With HSE06 (relaxed in HSE06), we obtain for the +2 charge state of the peroxide created when holes self-trap in amorphous InGaZnO4 with its density lowered to 5.53 g/cm³ (on atoms within a few Å of an O site at the top of the valence band, originally bonded to Ga at 2.00 Å, Zn at 2.06 Å, In at 2.08 Å, In at 2.16 Å) (remark: a learned potential made the glass; not checked against measurements, and a related check on crystals missed; one site in one model; includes a lasting rearrangement of the glass; a lower form of another sort isn't counted) an effective correlation energy U of -0.22 eV.